Computed values

HSE06 with spin–orbit coupling predicts that mobile holes (h⁺) in ZnAl2Te3Se (P1) has a S at carrier concentration 1e+18 cm⁻³ and T = 300 K of 436 uV/K, a S at carrier concentration 1e+19 cm⁻³ and T = 300 K of 249 uV/K, a S at carrier concentration 1e+20 cm⁻³ and T = 300 K of 117 uV/K and a S at carrier concentration 1e+21 cm⁻³ and T = 300 K of 60 uV/K.
r2SCAN with spin–orbit coupling predicts that mobile holes (h⁺) in KNaMoO2F4 (P4/nmm) (remark: The holes are so heavy that they may hop rather than move in bands, which the calculation assumes) has a S at carrier concentration 1e+18 cm⁻³ and T = 300 K of 768 uV/K, a S at carrier concentration 1e+19 cm⁻³ and T = 300 K of 569 uV/K, a S at carrier concentration 1e+20 cm⁻³ and T = 300 K of 371 uV/K and a S at carrier concentration 1e+21 cm⁻³ and T = 300 K of 176 uV/K.
HSE06 with spin–orbit coupling gives negative charge carriers (e⁻) in SrZrV2O8 (C2/m) a S at carrier concentration 1e+18 cm⁻³ and T = 300 K of -535 uV/K, a S at carrier concentration 1e+19 cm⁻³ and T = 300 K of -339 uV/K, a S at carrier concentration 1e+20 cm⁻³ and T = 300 K of -159 uV/K and a S at carrier concentration 1e+21 cm⁻³ and T = 300 K of -34 uV/K.
r2SCAN with spin–orbit coupling predicts that holes in NdTe2 (P4/nmm) (remark: The undoped crystal's own electrons and holes change the coefficient by 10 μV/K or more up to 10²⁰ per cm³ at 300 K, up to 10²¹ at 600 K and up to 10²¹ at 900 K, and the second set's often at heavier doping and lower temperature too. Those values, of which some even have their sign reversed, hang on the overlap, and on giving electrons and holes the same relaxation time. r2SCAN can close a real gap) has a S at carrier concentration 1e+18 cm⁻³ and T = 300 K of 0 uV/K, a S at carrier concentration 1e+19 cm⁻³ and T = 300 K of 0 uV/K, a S at carrier concentration 1e+20 cm⁻³ and T = 300 K of 1 uV/K and a S at carrier concentration 1e+21 cm⁻³ and T = 300 K of 0 uV/K.
HSE06 with spin–orbit coupling predicts that mobile holes (h⁺) in Fe3Al2Si3 (P-1) has a S at carrier concentration 1e+18 cm⁻³ and T = 300 K of 490 uV/K, a S at carrier concentration 1e+19 cm⁻³ and T = 300 K of 296 uV/K, a S at carrier concentration 1e+20 cm⁻³ and T = 300 K of 133 uV/K and a S at carrier concentration 1e+21 cm⁻³ and T = 300 K of 33 uV/K.
HSE06 with spin–orbit coupling predicts that mobile holes (h⁺) in 1:2 ordered perovskite barium calcium niobate has a S at carrier concentration 1e+18 cm⁻³ and T = 300 K of 750 uV/K, a S at carrier concentration 1e+19 cm⁻³ and T = 300 K of 552 uV/K, a S at carrier concentration 1e+20 cm⁻³ and T = 300 K of 355 uV/K and a S at carrier concentration 1e+21 cm⁻³ and T = 300 K of 165 uV/K.
r2SCAN with spin–orbit coupling gives negative charge carriers (e⁻) in LaZr3F15 (R3m) (remark: The electrons are so heavy that they may hop rather than move in bands, which the calculation assumes) a S at carrier concentration 1e+18 cm⁻³ and T = 300 K of -790 uV/K, a S at carrier concentration 1e+19 cm⁻³ and T = 300 K of -592 uV/K, a S at carrier concentration 1e+20 cm⁻³ and T = 300 K of -393 uV/K and a S at carrier concentration 1e+21 cm⁻³ and T = 300 K of -194 uV/K.
r2SCAN with spin–orbit coupling predicts that negative charge carriers (e⁻) in Cd2ZnSe2S (Cmc21) has a S at carrier concentration 1e+18 cm⁻³ and T = 300 K of -238 uV/K, a S at carrier concentration 1e+19 cm⁻³ and T = 300 K of -84 uV/K and a S at carrier concentration 1e+20 cm⁻³ and T = 300 K of -23 uV/K.
r2SCAN with spin–orbit coupling gives negative charge carriers (e⁻) in YBi(PO4)2 (I-4m2) a S at carrier concentration 1e+18 cm⁻³ and T = 300 K of -610 uV/K, a S at carrier concentration 1e+19 cm⁻³ and T = 300 K of -413 uV/K, a S at carrier concentration 1e+20 cm⁻³ and T = 300 K of -224 uV/K and a S at carrier concentration 1e+21 cm⁻³ and T = 300 K of -97 uV/K.
r2SCAN with spin–orbit coupling gives negative charge carriers (e⁻) in Ba2Ag2AsP (P-6m2) (remark: The undoped crystal's own electrons and holes change the coefficient by 10 μV/K or more up to 10¹⁹ per cm³ at 600 K and up to 10¹⁹ at 900 K, and the second set's often at heavier doping and lower temperature too. Those values, of which some even have their sign reversed, hang on the gap, and on giving electrons and holes the same relaxation time. r2SCAN usually makes a gap too narrow. HSE06 gives these bands a gap of 0.74 eV) a S at carrier concentration 1e+18 cm⁻³ and T = 300 K of -560 uV/K, a S at carrier concentration 1e+19 cm⁻³ and T = 300 K of -365 uV/K, a S at carrier concentration 1e+20 cm⁻³ and T = 300 K of -190 uV/K and a S at carrier concentration 1e+21 cm⁻³ and T = 300 K of -67 uV/K.
HSE06 with spin–orbit coupling predicts that holes in Ag2Sc2HfS6 (P-31m) has a S at carrier concentration 1e+18 cm⁻³ and T = 300 K of 515 uV/K, a S at carrier concentration 1e+19 cm⁻³ and T = 300 K of 338 uV/K, a S at carrier concentration 1e+20 cm⁻³ and T = 300 K of 218 uV/K and a S at carrier concentration 1e+21 cm⁻³ and T = 300 K of 66 uV/K.
r2SCAN with spin–orbit coupling predicts that negative charge carriers (e⁻) in Th2Re2Si2C (C2/m) (remark: The undoped crystal's own electrons and holes change the coefficient by 10 μV/K or more up to 10²¹ per cm³ at 300 K, up to 10²¹ at 600 K and up to 10²¹ at 900 K, and the second set's often at heavier doping and lower temperature too. Those values hang on the overlap, and on giving electrons and holes the same relaxation time. r2SCAN can close a real gap. HSE06 gives these bands no gap) has a S at carrier concentration 1e+18 cm⁻³ and T = 300 K of -9 uV/K, a S at carrier concentration 1e+19 cm⁻³ and T = 300 K of -9 uV/K, a S at carrier concentration 1e+20 cm⁻³ and T = 300 K of -12 uV/K and a S at carrier concentration 1e+21 cm⁻³ and T = 300 K of -24 uV/K.